Simulation summary

amorphous HfO2 with 6.7 OH/nm², reaction [C4H4N]* + Hf(NMe2)4 → NMe2* + [C4H4N]Hf(NMe2)3 (Hf(NMe2)4 = tetrakis(dimethylamido)hafnium) at a full inhibitor layer of pyrrole (bound by pyrrole + OH* → C4H4N* + H2O; 3.3 per nm²), 1.19 nm² cell by ωB97M-V//r²SCAN+rVV10 (remark: not checked against measurements; in the adsorbed product the ligand only bridges to the surface; one patch of a glass that a learned potential made; other bonds change too) → E(adsorbed products) − E(separated reactants) -0.85 eV
sapphire (alumina), Ge dopant on an Al site, charge 0, spin 1/2, about C3 symmetry, nucleus: Al with 6 O at 1.86 to 1.97 Å, 2.75 Å from the atom with the most spin by DD-PBE0 on HSE06 geometries (remark: this charge is never the stable one) → ²⁷Al CQ 2.37 MHz, spin-up minus spin-down electron count in the atom's Voronoi cell -0.001 electrons
Si(111) terminated with one Cl per outermost Si atom, etch step (*Si)3SiCl + Cl(g) → (*Si)2SiCl2 + *Si• (Cl• breaking the Si-Si back bond), 1.15 nm² cell by rev-vdW-DF2//r²SCAN+rVV10 (remark: not checked against measurements; without the halogen atom's spin-orbit coupling) → adsorption energy before reaction (negative if bound) -0.40 eV, reaction energy from the separated reactants to the product -0.46 eV
amorphous SiO2 with 4.1 OH groups/nm², surface O atom (bonded to Si, and to C of the adsorbate; 2.2 Å below the adsorbate-free surface's top heavy atom) beside reacted benzaldehyde (inserted into a surface Si-O bond), coverage 0.69 per nm² by r²SCAN ΔSCF on r²SCAN+rVV10 geometries (remark: its lab check passed, but had no case like this; one small patch, and a learned potential made the glass; the surface is metastable, as it has a lower form; other products may be lower) → O 1s core-level binding energy (CLBE, from the surface's pre-adsorption vacuum level, aligned to one measured peak) 538.12 eV, oxygen 1s core-electron binding energy shift (ΔCEBE) from the same level in the substrate -0.09 eV, O 1s core-level shift excluding final-state screening, relative to the same line of the substrate 0.21 eV, core-hole screening contribution to the O 1s BE shift relative to the substrate signal -0.30 eV
imidazole adsorbed on bare TiN(100), coverage 0.86 per nm², intact by vdW-DF2 → shortest bond length between an N atom of the adsorbate and an Ti atom of the surface 2.31 angstrom
ion-pair production in the gas phase (e + LaI2(OH) → LaI2⁺ + OH⁻ + e) by CCSD(T)//ωB97X-D3(BJ) (remark: not checked against measurements) → 0 K thermochemical threshold energy 9.75 eV
the gas-phase dissociative ionization e⁻ + IrOF4 → IrF4 + O⁺ + 2 e⁻ by B2GP-PLYP-D3(BJ)//ωB97X-D3(BJ) (remark: not checked against measurements) → 0 K thermochemical threshold energy 16.63 eV
Sb in place of one Ru atom in the top plane of the Ru(0001) surface by rev-vdW-DF2 (remark: this method missed its lab check on pure metals) → substitutional incorporation energy (Sb source: gaseous SbH3 minus 3/2 H2, Ru sink: crystalline Ru) -3.24 eV, seg. energy (ref. like site at depth 4.2 Å, negative favors this site) -2.80 eV
the aqueous cleavage of the Si-H bond of Si(OH)-H on an edge of a ten-atom cage cut from silicon and capped with H, as on a (100) face (a cluster model of silicon) by HF2⁻, 3 further explicit waters, etchant at 1 mol/L, associative path by r²SCAN-D4/SMD//B3LYP-D4 (remark: this method missed its lab check) → complexation free energy at 25 °C (reactant complex minus separated reactants) 12.7 kJ/mol, Gibbs activation energy ΔG‡ of TS1 measured from the separate reactants (2 H transfers with formation of the Si-F bond, 25 °C) 44.7 kJ/mol, Gibbs free energy of the intermediate (adduct) relative to the separated reactants at 25 °C 40.8 kJ/mol, Gibbs free energy of TS2 (Si–H cleavage and 2 H transfers) relative to the separated reactants at 25 °C 59.2 kJ/mol, Gibbs free energy change from the separated reactants to the product complex at 25 °C -70.4 kJ/mol
gaseous Fe(C4H6), name: (butadiene)iron by ωB97M-V//ωB97X-D3(BJ) (remark: the triplet is spin-contaminated, so the true gap may differ much) → relative electronic energy of the triplet (quintet = 0) 0.31 eV
CaHfO3 crystallized in a perovskite lattice, (110) film at 0% biaxial strain, space group P-1, pseudocubic axes a ≤ b, single domain at 0 K and fixed strain by PBEsol (remark: not checked against measurements) → lowest principal value of the static dielectric constant κ 25.0, intermediate principal static dielectric constant 26.9, largest eigenvalue of the static dielectric tensor 45.7
amorphous InGaZnO4, O atom (bonded to 2 In, 1 Ga and 1 Zn; 3.51 Å from the defect) at interstitial H (charge -1; as a hydroxyl; nearest metals Ga at 2.6 Å, Zn at 2.6 Å, Zn at 2.8 Å, In at 2.9 Å and In at 3.1 Å) by r2SCAN (remark: not checked against measurements; a learned potential made the glass; metals trap two of the electrons, and in HSE06 such forms are almost never as stable as charge +1; without the cell's charged background, about 0.2 eV higher per unit of positive charge; with the core hole its sign may differ) → O 1s binding energy shift in the initial-state approximation, relative to the O mean in the pristine film 0.33 eV, initial-state contribution to the O 1s binding energy shift, referenced to the same atom with no defect present -0.05 eV
the gas-phase dissociation Sn(dmamp)2⁻ (rearranged) → Sn(dmamp) + dmamp⁻, dmamp: 1-dimethylamino-2-methyl-2-propoxo by ωB97M-V//ωB97X-D3(BJ) (remark: not checked against measurements; the ion is at best metastable) → dissociation energy at 0 K 1.94 eV
CH3O/RuAl(100) adlayer system with Al termination, 1.07 nm² cell by optB88-vdW//rev-vdW-DF2 (remark: not checked against measurements) → adsorbate formation energy, averaged over all adsorbates at 0.9/nm², with respect to CH4(g), H2O(g) and H2(g) -0.49 eV, adsorbate formation energy, averaged over all adsorbates at 2.8/nm², with respect to CH4(g), H2O(g) and H2(g) -0.52 eV, adsorbate formation energy, averaged over all adsorbates at 5.6/nm², with respect to CH4(g), H2O(g) and H2(g) -0.50 eV, adsorbate formation energy, averaged over all adsorbates at 7.4/nm², with respect to CH4(g), H2O(g) and H2(g) -0.45 eV, adsorbate formation energy, averaged over all adsorbates at 8.4/nm², with respect to CH4(g), H2O(g) and H2(g) -0.40 eV, adsorbate formation energy, averaged over all adsorbates at 11.2/nm², with respect to CH4(g), H2O(g) and H2(g) -0.01 eV
the gas-phase dissociation Sn(SH)4 → Sn(SH)3 + SH by CCSD(T)//ωB97X-D3(BJ) (remark: not checked against measurements) → dissociation energy at 0 K 2.91 eV
CH3-covered Si-terminated tetragonal WSi2(112), 1.24 nm² cell by r²SCAN+rVV10//rev-vdW-DF2 (remark: not checked against measurements) → integral adsorption energy per adsorbate at 0.8 nm⁻² (negative if bound) -2.87 eV, integral adsorption energy per adsorbate at 3.2 nm⁻² (negative if bound) -2.78 eV, integral adsorption energy per adsorbate at 4.8 nm⁻² (negative if bound) -2.70 eV